Calculated properties

LaNi (Pnma) / DFT (r2SCAN) / mean Bader charge (La): 1.11 e / mean Bader charge (Ni): -1.11 e
Cs3Sc3PaSe8 (R-3m) / r2SCAN+rVV10 / mean Bader charge (Cs): 0.79 e / mean Bader charge (Sc): 1.82 e / mean Bader charge (Pa): 2.09 e / mean Bader charge (Se): -1.24 e
monoclinic AgCoSe2 (P21/m, monoclinic) / DFT (r2SCAN) / mean Bader charge (Ag): 0.23 e / mean Bader charge (Co): 0.62 e / mean Bader charge (Se): -0.42 e
hexagonal SrLa2Si6 (P6/mmm, hexagonal) / DFT (r2SCAN) / mean Bader charge (Sr): 1.32 e / mean Bader charge (La): 1.41 e / mean Bader charge (Si): -0.69 e
Ba2LaTaO6 (Fm-3m) / DFT (r2SCAN) / mean Bader charge (Ba): 1.60 e / mean Bader charge (La): 2.09 e / mean Bader charge (Ta): 3.01 e / mean Bader charge (O): -1.38 e
tetragonal Sr2CuIn7 (P-4m2, tetragonal) / DFT (r2SCAN) / mean Bader charge (Sr): 1.40 e / mean Bader charge (Cu): -0.37 e / mean Bader charge (In): -0.35 e
rhombohedral La7ReBr12 (R-3, rhombohedral) / r2SCAN+rVV10 / mean Bader charge (La): 1.60 e / mean Bader charge (Re): -2.35 e / mean Bader charge (Br): -0.74 e
orthorhombic Sr3ThS7 (Imm2, orthorhombic) / r2SCAN+rVV10 / mean Bader charge (Sr): 1.54 e / mean Bader charge (Th): 2.35 e / mean Bader charge (S): -1.00 e
orthorhombic Fe3NiP2 (Pmc21, orthorhombic) / DFT (r2SCAN) / mean Bader charge (Fe): 0.36 e / mean Bader charge (Ni): 0.25 e / mean Bader charge (P): -0.67 e
tetragonal BaSr2GaO4F (I4/mcm, tetragonal) / DFT (r2SCAN) / mean Bader charge (Ba): 1.59 e / mean Bader charge (Sr): 1.60 e / mean Bader charge (Ga): 1.79 e / mean Bader charge (O): -1.43 e / mean Bader charge (F): -0.87 e
orthorhombic Pt2P (Cmc21, orthorhombic) / DFT (r2SCAN) / mean Bader charge (Pt): -0.16 e / mean Bader charge (P): 0.32 e
monoclinic BS2F3 (C2/c, monoclinic) / r2SCAN+rVV10 / mean Bader charge (B): 2.51 e / mean Bader charge (S): 0.02 e / mean Bader charge (F): -0.85 e
orthorhombic Ti4NbB6 (Cmmm, orthorhombic) / DFT (r2SCAN) / mean Bader charge (Ti): 1.31 e / mean Bader charge (Nb): 1.45 e / mean Bader charge (B): -1.12 e
rhombohedral PbBi6Te10 (R-3m, rhombohedral) / r2SCAN+rVV10 / mean Bader charge (Pb): 0.74 e / mean Bader charge (Bi): 0.78 e / mean Bader charge (Te): -0.54 e
monoclinic SrAuSbSe3 (P21/m, monoclinic) / r2SCAN+rVV10 / mean Bader charge (Sr): 1.49 e / mean Bader charge (Au): -0.04 e / mean Bader charge (Sb): 1.02 e / mean Bader charge (Se): -0.83 e
Ta2Ni3Rh3 (Pmmm) / DFT (r2SCAN) / mean Bader charge (Ta): 1.49 e / mean Bader charge (Ni): -0.28 e / mean Bader charge (Rh): -0.72 e
triclinic C22H16O (P-1, triclinic) / r2SCAN+rVV10 / mean Bader charge (C): 0.01 e / mean Bader charge (H): 0.06 e / mean Bader charge (O): -1.19 e
LiCrSi2O6 (C2/c) / r2SCAN+U / mean Bader charge (Li): 0.92 e / mean Bader charge (Cr): 1.94 e / mean Bader charge (Si): 3.34 e / mean Bader charge (O): -1.59 e
monoclinic La2CoGe (P21/m, monoclinic) / DFT (r2SCAN) / mean Bader charge (La): 1.23 e / mean Bader charge (Co): -0.96 e / mean Bader charge (Ge): -1.50 e
trigonal Ru2Rh2Pt (P-3m1, trigonal) / DFT (r2SCAN) / mean Bader charge (Ru): 0.09 e / mean Bader charge (Rh): 0.00 e / mean Bader charge (Pt): -0.19 e
tetragonal CoIr3 (P4/mmm, tetragonal) / DFT (r2SCAN) / mean Bader charge (Co): 0.45 e / mean Bader charge (Ir): -0.15 e
GaAl3 (I4/mmm) / DFT (r2SCAN) / mean Bader charge (Ga): -0.83 e / mean Bader charge (Al): 0.28 e
rhombohedral Bi3O3(AsO4) (R3m, rhombohedral) / DFT (r2SCAN) / mean Bader charge (Bi): 1.98 e / mean Bader charge (As): 2.80 e / mean Bader charge (O): -1.25 e
triclinic RhP3O9 (P-1, triclinic) / DFT (r2SCAN) / mean Bader charge (Rh): 1.58 e / mean Bader charge (P): 3.88 e / mean Bader charge (O): -1.47 e